Within SCAN, Ga2SbP (P-4m2) (remark: doubtful: it includes the strain energy of another functional's geometry) is found to have a mixing energy relative to GaSb and GaP in the F-43m structure of 80.63 meV per atom.